Computed values

SrSiTeO6 (space group P312), temperature: 300, mass of: Sr, mass: 10.0 by Boltzmann equation in r2SCAN, with Sr's mass set to 10 -> relative coherence contribution to the lattice thermal conductivity at 300 K (BTE, r2SCAN, one element's mass changed) 1.38 %, r2SCAN BTE 4ph share of heat-carrying phonon scattering at T = 300 K with mass substitution on one element 2.2 %, phonon mean free path at 50% cumulative lattice thermal conductivity at 300 K (BTE, r2SCAN, one element's mass changed) 58.7 nm, κph,a (300 K, r2SCAN BTE, modified mass for one atomic species) 21.98 W/(m·K), r2SCAN lattice thermal conductivity κ_lat in the b direction at 300 K from the Boltzmann transport equation with one element's mass altered 21.98 W/(m·K), phonon thermal conductivity in the c direction at 300 K from the BTE with r2SCAN force constants and one element assigned a different mass 7.19 W/(m·K)
PtSi3P2 (space group P1), temperature: 300, grain: 20, mass of: Pt, mass: 28.1 by Boltzmann equation in r2SCAN, with Pt's mass set to 28.1 -> relative coherence contribution to the lattice thermal conductivity at 300 K (BTE, r2SCAN, one element's mass changed) 0.21 %, r2SCAN BTE 4ph share of heat-carrying phonon scattering at T = 300 K with mass substitution on one element 2.6 %, phonon mean free path at 50% cumulative lattice thermal conductivity at 300 K (BTE, r2SCAN, one element's mass changed) 203.5 nm, κph,a (300 K, r2SCAN BTE, modified mass for one atomic species) 46.98 W/(m·K), r2SCAN lattice thermal conductivity κ_lat in the b direction at 300 K from the Boltzmann transport equation with one element's mass altered 51.74 W/(m·K), phonon thermal conductivity in the c direction at 300 K from the BTE with r2SCAN force constants and one element assigned a different mass 47.81 W/(m·K)
Al4Bi2O9 (space group Pbam), temperature: 300, mass of: Bi, mass: 40.0 by Boltzmann equation in r2SCAN, with Bi's mass set to 40 -> relative coherence contribution to the lattice thermal conductivity at 300 K (BTE, r2SCAN, one element's mass changed) 5.86 %, r2SCAN BTE 4ph share of heat-carrying phonon scattering at T = 300 K with mass substitution on one element 4.8 %, phonon mean free path at 50% cumulative lattice thermal conductivity at 300 K (BTE, r2SCAN, one element's mass changed) 68.6 nm, κph,a (300 K, r2SCAN BTE, modified mass for one atomic species) 8.45 W/(m·K), r2SCAN lattice thermal conductivity κ_lat in the b direction at 300 K from the Boltzmann transport equation with one element's mass altered 10.81 W/(m·K), phonon thermal conductivity in the c direction at 300 K from the BTE with r2SCAN force constants and one element assigned a different mass 12.21 W/(m·K)
Lu2O4 (space group C2/m), temperature: 300, mass of: Lu, mass: 87.6 by Boltzmann equation in r2SCAN, with Lu's mass set to 87.6 -> relative coherence contribution to the lattice thermal conductivity at 300 K (BTE, r2SCAN, one element's mass changed) 0.74 %, r2SCAN BTE 4ph share of heat-carrying phonon scattering at T = 300 K with mass substitution on one element 2.7 %, phonon mean free path at 50% cumulative lattice thermal conductivity at 300 K (BTE, r2SCAN, one element's mass changed) 57.6 nm, κph,a (300 K, r2SCAN BTE, modified mass for one atomic species) 24.29 W/(m·K), r2SCAN lattice thermal conductivity κ_lat in the b direction at 300 K from the Boltzmann transport equation with one element's mass altered 23.17 W/(m·K), phonon thermal conductivity in the c direction at 300 K from the BTE with r2SCAN force constants and one element assigned a different mass 19.59 W/(m·K)
Mg2Pt3O8 (space group R-3m), temperature: 300, mass of: Pt, mass: 42.0 by Boltzmann equation in r2SCAN, with Pt's mass set to 42 -> relative coherence contribution to the lattice thermal conductivity at 300 K (BTE, r2SCAN, one element's mass changed) 2.22 %, r2SCAN BTE 4ph share of heat-carrying phonon scattering at T = 300 K with mass substitution on one element 7.5 %, phonon mean free path at 50% cumulative lattice thermal conductivity at 300 K (BTE, r2SCAN, one element's mass changed) 57.4 nm, κph,a (300 K, r2SCAN BTE, modified mass for one atomic species) 24.38 W/(m·K), r2SCAN lattice thermal conductivity κ_lat in the b direction at 300 K from the Boltzmann transport equation with one element's mass altered 24.38 W/(m·K), phonon thermal conductivity in the c direction at 300 K from the BTE with r2SCAN force constants and one element assigned a different mass 11.98 W/(m·K)
Cd2ZnS3 (space group Cmc21), temperature: 300, mass of: Cd, mass: 200.6 by Boltzmann equation in r2SCAN, with Cd's mass set to 200.6 -> relative coherence contribution to the lattice thermal conductivity at 300 K (BTE, r2SCAN, one element's mass changed) 1.27 %, r2SCAN BTE 4ph share of heat-carrying phonon scattering at T = 300 K with mass substitution on one element 17.5 %, phonon mean free path at 50% cumulative lattice thermal conductivity at 300 K (BTE, r2SCAN, one element's mass changed) 204.4 nm, κph,a (300 K, r2SCAN BTE, modified mass for one atomic species) 5.30 W/(m·K), r2SCAN lattice thermal conductivity κ_lat in the b direction at 300 K from the Boltzmann transport equation with one element's mass altered 5.58 W/(m·K), phonon thermal conductivity in the c direction at 300 K from the BTE with r2SCAN force constants and one element assigned a different mass 6.08 W/(m·K)
chalcopyrite copper aluminum sulfide, temperature: 300, mass of: S, mass: 127.6 by Boltzmann equation in r2SCAN, with S's mass set to 127.6 -> relative coherence contribution to the lattice thermal conductivity at 300 K (BTE, r2SCAN, one element's mass changed) 1.28 %, r2SCAN BTE 4ph share of heat-carrying phonon scattering at T = 300 K with mass substitution on one element 17.3 %, phonon mean free path at 50% cumulative lattice thermal conductivity at 300 K (BTE, r2SCAN, one element's mass changed) 131.3 nm, κph,a (300 K, r2SCAN BTE, modified mass for one atomic species) 9.06 W/(m·K), r2SCAN lattice thermal conductivity κ_lat in the b direction at 300 K from the Boltzmann transport equation with one element's mass altered 9.06 W/(m·K), phonon thermal conductivity in the c direction at 300 K from the BTE with r2SCAN force constants and one element assigned a different mass 9.49 W/(m·K)
Ga2SiO5 (space group Pnnm), temperature: 300, mass of: Si, mass: 72.6 by Boltzmann equation in r2SCAN, with Si's mass set to 72.6 -> relative coherence contribution to the lattice thermal conductivity at 300 K (BTE, r2SCAN, one element's mass changed) 10.03 %, r2SCAN BTE 4ph share of heat-carrying phonon scattering at T = 300 K with mass substitution on one element 13.5 %, phonon mean free path at 50% cumulative lattice thermal conductivity at 300 K (BTE, r2SCAN, one element's mass changed) 35.8 nm, κph,a (300 K, r2SCAN BTE, modified mass for one atomic species) 3.64 W/(m·K), r2SCAN lattice thermal conductivity κ_lat in the b direction at 300 K from the Boltzmann transport equation with one element's mass altered 5.88 W/(m·K), phonon thermal conductivity in the c direction at 300 K from the BTE with r2SCAN force constants and one element assigned a different mass 5.91 W/(m·K)
SnLuSbO6 (space group P312), temperature: 300, grain: 20, mass of: Sn, mass: 69.7 by Boltzmann equation in r2SCAN, with Sn's mass set to 69.7 -> relative coherence contribution to the lattice thermal conductivity at 300 K (BTE, r2SCAN, one element's mass changed) 1.29 %, r2SCAN BTE 4ph share of heat-carrying phonon scattering at T = 300 K with mass substitution on one element 3.5 %, phonon mean free path at 50% cumulative lattice thermal conductivity at 300 K (BTE, r2SCAN, one element's mass changed) 77.0 nm, κph,a (300 K, r2SCAN BTE, modified mass for one atomic species) 14.56 W/(m·K), r2SCAN lattice thermal conductivity κ_lat in the b direction at 300 K from the Boltzmann transport equation with one element's mass altered 14.56 W/(m·K), phonon thermal conductivity in the c direction at 300 K from the BTE with r2SCAN force constants and one element assigned a different mass 12.18 W/(m·K)
Mg2HgTe3 (space group Imm2), temperature: 300, mass of: Hg, mass: 24.3 by Boltzmann equation in r2SCAN, with Hg's mass set to 24.3 -> relative coherence contribution to the lattice thermal conductivity at 300 K (BTE, r2SCAN, one element's mass changed) 2.11 %, r2SCAN BTE 4ph share of heat-carrying phonon scattering at T = 300 K with mass substitution on one element 26.8 %, phonon mean free path at 50% cumulative lattice thermal conductivity at 300 K (BTE, r2SCAN, one element's mass changed) 140.8 nm, κph,a (300 K, r2SCAN BTE, modified mass for one atomic species) 4.73 W/(m·K), r2SCAN lattice thermal conductivity κ_lat in the b direction at 300 K from the Boltzmann transport equation with one element's mass altered 5.14 W/(m·K), phonon thermal conductivity in the c direction at 300 K from the BTE with r2SCAN force constants and one element assigned a different mass 5.03 W/(m·K)
MgAl2S4 (magnesium thioaluminate) (space group Fd-3m), temperature: 300, mass of: Al, mass: 52.0 by Boltzmann equation in r2SCAN, with Al's mass set to 52 -> relative coherence contribution to the lattice thermal conductivity at 300 K (BTE, r2SCAN, one element's mass changed) 6.05 %, r2SCAN BTE 4ph share of heat-carrying phonon scattering at T = 300 K with mass substitution on one element 4.1 %, phonon mean free path at 50% cumulative lattice thermal conductivity at 300 K (BTE, r2SCAN, one element's mass changed) 77.1 nm, κph,a (300 K, r2SCAN BTE, modified mass for one atomic species) 8.66 W/(m·K), r2SCAN lattice thermal conductivity κ_lat in the b direction at 300 K from the Boltzmann transport equation with one element's mass altered 8.66 W/(m·K), phonon thermal conductivity in the c direction at 300 K from the BTE with r2SCAN force constants and one element assigned a different mass 8.66 W/(m·K)
AgAlO2 (space group P63/mmc), temperature: 300, mass of: Ag, mass: 27.0 by Boltzmann equation in r2SCAN, with Ag's mass set to 27 -> relative coherence contribution to the lattice thermal conductivity at 300 K (BTE, r2SCAN, one element's mass changed) 1.00 %, r2SCAN BTE 4ph share of heat-carrying phonon scattering at T = 300 K with mass substitution on one element 8.8 %, phonon mean free path at 50% cumulative lattice thermal conductivity at 300 K (BTE, r2SCAN, one element's mass changed) 33.1 nm, κph,a (300 K, r2SCAN BTE, modified mass for one atomic species) 52.48 W/(m·K), r2SCAN lattice thermal conductivity κ_lat in the b direction at 300 K from the Boltzmann transport equation with one element's mass altered 52.48 W/(m·K), phonon thermal conductivity in the c direction at 300 K from the BTE with r2SCAN force constants and one element assigned a different mass 47.41 W/(m·K)
Ca3Hf2O7 (space group Cmc21), temperature: 300, grain: 20, mass of: Hf, mass: 118.7 by Boltzmann equation in r2SCAN, with Hf's mass set to 118.7 -> relative coherence contribution to the lattice thermal conductivity at 300 K (BTE, r2SCAN, one element's mass changed) 16.91 %, r2SCAN BTE 4ph share of heat-carrying phonon scattering at T = 300 K with mass substitution on one element 8.7 %, phonon mean free path at 50% cumulative lattice thermal conductivity at 300 K (BTE, r2SCAN, one element's mass changed) 35.5 nm, κph,a (300 K, r2SCAN BTE, modified mass for one atomic species) 3.51 W/(m·K), r2SCAN lattice thermal conductivity κ_lat in the b direction at 300 K from the Boltzmann transport equation with one element's mass altered 4.29 W/(m·K), phonon thermal conductivity in the c direction at 300 K from the BTE with r2SCAN force constants and one element assigned a different mass 4.15 W/(m·K)
FeSi-type OsSi (space group P213), temperature: 300, mass of: Si, mass: 72.6 by Boltzmann equation in r2SCAN, with Si's mass set to 72.6 -> relative coherence contribution to the lattice thermal conductivity at 300 K (BTE, r2SCAN, one element's mass changed) 0.80 %, r2SCAN BTE 4ph share of heat-carrying phonon scattering at T = 300 K with mass substitution on one element 3.8 %, phonon mean free path at 50% cumulative lattice thermal conductivity at 300 K (BTE, r2SCAN, one element's mass changed) 43.1 nm, κph,a (300 K, r2SCAN BTE, modified mass for one atomic species) 11.91 W/(m·K), r2SCAN lattice thermal conductivity κ_lat in the b direction at 300 K from the Boltzmann transport equation with one element's mass altered 11.91 W/(m·K), phonon thermal conductivity in the c direction at 300 K from the BTE with r2SCAN force constants and one element assigned a different mass 11.91 W/(m·K)
chalcopyrite BeSiAs2 (space group I-42d), temperature: 300, mass of: Si, mass: 72.6 by Boltzmann equation in r2SCAN, with Si's mass set to 72.6 -> relative coherence contribution to the lattice thermal conductivity at 300 K (BTE, r2SCAN, one element's mass changed) 0.29 %, r2SCAN BTE 4ph share of heat-carrying phonon scattering at T = 300 K with mass substitution on one element 5.7 %, phonon mean free path at 50% cumulative lattice thermal conductivity at 300 K (BTE, r2SCAN, one element's mass changed) 497.9 nm, κph,a (300 K, r2SCAN BTE, modified mass for one atomic species) 59.18 W/(m·K), r2SCAN lattice thermal conductivity κ_lat in the b direction at 300 K from the Boltzmann transport equation with one element's mass altered 59.18 W/(m·K), phonon thermal conductivity in the c direction at 300 K from the BTE with r2SCAN force constants and one element assigned a different mass 57.57 W/(m·K)
BiKO2 (space group C2/c), temperature: 300, grain: 20, mass of: K, mass: 133.0 by Boltzmann equation in r2SCAN, with K's mass set to 133 -> relative coherence contribution to the lattice thermal conductivity at 300 K (BTE, r2SCAN, one element's mass changed) 6.43 %, r2SCAN BTE 4ph share of heat-carrying phonon scattering at T = 300 K with mass substitution on one element 12.2 %, phonon mean free path at 50% cumulative lattice thermal conductivity at 300 K (BTE, r2SCAN, one element's mass changed) 24.9 nm, κph,a (300 K, r2SCAN BTE, modified mass for one atomic species) 2.32 W/(m·K), r2SCAN lattice thermal conductivity κ_lat in the b direction at 300 K from the Boltzmann transport equation with one element's mass altered 1.21 W/(m·K), phonon thermal conductivity in the c direction at 300 K from the BTE with r2SCAN force constants and one element assigned a different mass 2.40 W/(m·K)
MgZn4S5 (space group I-4), temperature: 300, grain: 20, mass of: Mg, mass: 65.4 by Boltzmann equation in r2SCAN, with Mg's mass set to 65.4 -> relative coherence contribution to the lattice thermal conductivity at 300 K (BTE, r2SCAN, one element's mass changed) 0.88 %, r2SCAN BTE 4ph share of heat-carrying phonon scattering at T = 300 K with mass substitution on one element 16.7 %, phonon mean free path at 50% cumulative lattice thermal conductivity at 300 K (BTE, r2SCAN, one element's mass changed) 284.4 nm, κph,a (300 K, r2SCAN BTE, modified mass for one atomic species) 28.35 W/(m·K), r2SCAN lattice thermal conductivity κ_lat in the b direction at 300 K from the Boltzmann transport equation with one element's mass altered 28.35 W/(m·K), phonon thermal conductivity in the c direction at 300 K from the BTE with r2SCAN force constants and one element assigned a different mass 26.62 W/(m·K)
post-perovskite PtCaO3, temperature: 300, mass of: Pt, mass: 28.1 by Boltzmann equation in r2SCAN, with Pt's mass set to 28.1 -> relative coherence contribution to the lattice thermal conductivity at 300 K (BTE, r2SCAN, one element's mass changed) 1.19 %, r2SCAN BTE 4ph share of heat-carrying phonon scattering at T = 300 K with mass substitution on one element 6.0 %, phonon mean free path at 50% cumulative lattice thermal conductivity at 300 K (BTE, r2SCAN, one element's mass changed) 27.1 nm, κph,a (300 K, r2SCAN BTE, modified mass for one atomic species) 40.60 W/(m·K), r2SCAN lattice thermal conductivity κ_lat in the b direction at 300 K from the Boltzmann transport equation with one element's mass altered 14.42 W/(m·K), phonon thermal conductivity in the c direction at 300 K from the BTE with r2SCAN force constants and one element assigned a different mass 21.39 W/(m·K)
Cu2BeGeTe4 (space group I-4), temperature: 300, mass of: Cu, mass: 200.0 by Boltzmann equation in r2SCAN+rVV10, with Cu's mass set to 200 -> relative coherence contribution to the lattice thermal conductivity at 300 K (BTE, r2SCAN, one element's mass changed) 0.86 %, r2SCAN BTE 4ph share of heat-carrying phonon scattering at T = 300 K with mass substitution on one element 10.1 %, phonon mean free path at 50% cumulative lattice thermal conductivity at 300 K (BTE, r2SCAN, one element's mass changed) 352.6 nm, κph,a (300 K, r2SCAN BTE, modified mass for one atomic species) 5.08 W/(m·K), r2SCAN lattice thermal conductivity κ_lat in the b direction at 300 K from the Boltzmann transport equation with one element's mass altered 5.08 W/(m·K), phonon thermal conductivity in the c direction at 300 K from the BTE with r2SCAN force constants and one element assigned a different mass 4.99 W/(m·K)
Ga10CaO16 (space group R3m), temperature: 300, grain: 20, mass of: Ca, mass: 24.3 by Boltzmann equation in r2SCAN, with Ca's mass set to 24.3 -> relative coherence contribution to the lattice thermal conductivity at 300 K (BTE, r2SCAN, one element's mass changed) 16.89 %, r2SCAN BTE 4ph share of heat-carrying phonon scattering at T = 300 K with mass substitution on one element 6.6 %, phonon mean free path at 50% cumulative lattice thermal conductivity at 300 K (BTE, r2SCAN, one element's mass changed) 37.2 nm, κph,a (300 K, r2SCAN BTE, modified mass for one atomic species) 4.16 W/(m·K), r2SCAN lattice thermal conductivity κ_lat in the b direction at 300 K from the Boltzmann transport equation with one element's mass altered 4.16 W/(m·K), phonon thermal conductivity in the c direction at 300 K from the BTE with r2SCAN force constants and one element assigned a different mass 5.87 W/(m·K)
double perovskite NbLa2LiO6, temperature: 300, mass of: Li, mass: 1.0 by Boltzmann equation in r2SCAN, with Li's mass set to 1 -> relative coherence contribution to the lattice thermal conductivity at 300 K (BTE, r2SCAN, one element's mass changed) 17.00 %, r2SCAN BTE 4ph share of heat-carrying phonon scattering at T = 300 K with mass substitution on one element 7.0 %, phonon mean free path at 50% cumulative lattice thermal conductivity at 300 K (BTE, r2SCAN, one element's mass changed) 32.2 nm, κph,a (300 K, r2SCAN BTE, modified mass for one atomic species) 2.71 W/(m·K), r2SCAN lattice thermal conductivity κ_lat in the b direction at 300 K from the Boltzmann transport equation with one element's mass altered 1.91 W/(m·K), phonon thermal conductivity in the c direction at 300 K from the BTE with r2SCAN force constants and one element assigned a different mass 2.63 W/(m·K)
LiTaTeO6 (space group R3), temperature: 300, mass of: Li, mass: 137.0 by Boltzmann equation in r2SCAN, with Li's mass set to 137 -> relative coherence contribution to the lattice thermal conductivity at 300 K (BTE, r2SCAN, one element's mass changed) 4.68 %, r2SCAN BTE 4ph share of heat-carrying phonon scattering at T = 300 K with mass substitution on one element 11.6 %, phonon mean free path at 50% cumulative lattice thermal conductivity at 300 K (BTE, r2SCAN, one element's mass changed) 11.2 nm, κph,a (300 K, r2SCAN BTE, modified mass for one atomic species) 5.46 W/(m·K), r2SCAN lattice thermal conductivity κ_lat in the b direction at 300 K from the Boltzmann transport equation with one element's mass altered 5.46 W/(m·K), phonon thermal conductivity in the c direction at 300 K from the BTE with r2SCAN force constants and one element assigned a different mass 7.02 W/(m·K)
Ga4HgSb4Te (space group Cm), temperature: 300, mass of: Hg, mass: 69.7 by Boltzmann equation in r2SCAN+rVV10, with Hg's mass set to 69.7 -> relative coherence contribution to the lattice thermal conductivity at 300 K (BTE, r2SCAN, one element's mass changed) 2.00 %, r2SCAN BTE 4ph share of heat-carrying phonon scattering at T = 300 K with mass substitution on one element 26.0 %, phonon mean free path at 50% cumulative lattice thermal conductivity at 300 K (BTE, r2SCAN, one element's mass changed) 72.3 nm, κph,a (300 K, r2SCAN BTE, modified mass for one atomic species) 4.80 W/(m·K), r2SCAN lattice thermal conductivity κ_lat in the b direction at 300 K from the Boltzmann transport equation with one element's mass altered 6.39 W/(m·K), phonon thermal conductivity in the c direction at 300 K from the BTE with r2SCAN force constants and one element assigned a different mass 4.72 W/(m·K)
chalcopyrite ZnSiAs2 (space group I-42d), temperature: 300, mass of: Si, mass: 65.4 by Boltzmann equation in r2SCAN, with Si's mass set to 65.4 -> relative coherence contribution to the lattice thermal conductivity at 300 K (BTE, r2SCAN, one element's mass changed) 0.87 %, r2SCAN BTE 4ph share of heat-carrying phonon scattering at T = 300 K with mass substitution on one element 7.6 %, phonon mean free path at 50% cumulative lattice thermal conductivity at 300 K (BTE, r2SCAN, one element's mass changed) 247.4 nm, κph,a (300 K, r2SCAN BTE, modified mass for one atomic species) 21.96 W/(m·K), r2SCAN lattice thermal conductivity κ_lat in the b direction at 300 K from the Boltzmann transport equation with one element's mass altered 21.96 W/(m·K), phonon thermal conductivity in the c direction at 300 K from the BTE with r2SCAN force constants and one element assigned a different mass 21.83 W/(m·K)